We ran DFT (r2SCAN) on a Mn substitutional on Hf (site 1 of 3) in HfTaC2 (space group P3m1) (1 in 9) (remark: doubtful: the run may have ended in a false, metastable or unconverged electronic or spin state) and found that its ΔE_sub is 4.6 eV. We ran r²SCAN-L on an As substitutional on Ge (5-fold site) in La3Pd4Ge4 (space group C2/m) (1 in 12) (remark: doubtful: it includes the strain energy of another functional's geometry) and found that its ΔE_sub is -0.4 eV. We ran DFT-PBEsol on a Ba substitutional on Ca (20-fold site) in Ca3PtNi8 (space group R-3m) (1 in 9) (remark: doubtful: it relaxed to a cell whose proportions differ from the given one's by over 8%) and found that its ΔE_sub is 1.1 eV. We ran r²SCAN+rVV10 on a Fe substitutional on Ni in HfNiSi2 (space group P4/nmm) (1 in 8) and found that its ΔE_sub is 0.6 eV. We ran MACE-MPA-0 (machine-learned potential) on a Nb substitutional on Hf in HfNiP (space group Pnma) (1 in 8) and found that its ΔE_sub is 0.8 eV. When an Al substitutional on Ga (next to 2 Co and 3 Ga) in LaCoGa6 (space group P4/mmm) (1 in 24) is calculated with PET-OMAD-S (machine-learned potential), the ΔE_sub is -0.2 eV. When an Ag substitutional on Cu in BaCuBi (space group P-6m2) (1 in 8) is calculated with DFT-PBEsol, the ΔE_sub is -0.2 eV. We ran DFT-PBEsol on a Ta substitutional on W in Mg3WN4 (space group Pmn2_1) (1 in 4) and found that its ΔE_sub is 0.9 eV. We ran SevenNet-l3i5 (machine-learned potential) on a Cu substitutional on Ni (next to 3 Fe and 9 Ni) in FeCo3Ni8 (space group P-31m) (1 in 24) and found that its ΔE_sub is 0.2 eV. We ran BEEF-vdW on a C substitutional on O (site 5 of 7) in Ba2Ti13O22 (space group Cmce) (1 in 44) and found that its ΔE_sub is 4.7 eV. We ran BEEF-vdW on a Hf substitutional on Nb in C14 NbCo2 (space group P6_3/mmc) (1 in 12) (remark: doubtful: it includes the strain energy of another functional's geometry) and found that its ΔE_sub is -0.7 eV. We ran MACE-MPA-0 (machine-learned potential) on a Ca substitutional on Rb in RbKAuSb (space group P2_1/m) (1 in 8) and found that its ΔE_sub is 0.0 eV.